Within DFT-r2SCAN, Sr2HfNiO6 (space group P4/mmm) (-0.75% biaxial strain in the (110) plane) is found to have a largest local spin magnetic moment μ_spin of 0.640 μ_B, a strain energy per atom of 1.560 meV/atom and an average of the two in-plane principal stresses (tension taken as positive) of -2.481 GPa.
WNi4Al (space group F-43m) was studied in vdW-DF-cx (remark: doubtful), where its largest local spin magnetic moment μ_spin equals 0.091 μ_B.
Within DFT-r2SCAN, La3FeO6 (space group Cmc21) is found to have a largest local spin magnetic moment μ_spin of 3.940 μ_B.
Mn3Zr2Sb4 (space group P2/m, No. 10) was studied in DFT-PBE, where its largest local spin magnetic moment μ_spin equals 3.440 μ_B.
Within mTASK, AlNiTlF6 (space group P312, No. 149) (+3.6% biaxial strain in the (0001) plane, other dimensions held) is found to have a largest local spin magnetic moment μ_spin of 1.828 μ_B.
CsCrTe2 (space group R3m) (+1% biaxial strain in the (0001) plane) was studied in DD-r2SCANH, where its largest local spin magnetic moment μ_spin equals 3.427 μ_B.
Within AM05, Mn2Ag2NiO6 (space group R3, No. 146) (at 6 GPa) is found to have a largest local spin magnetic moment μ_spin of 2.567 μ_B.
Within PBEsol+U, Fe2SrO6 (space group P63/mcm, No. 193) (on the lattice of SrRu2O6) is found to have a largest local spin magnetic moment μ_spin of 3.102 μ_B.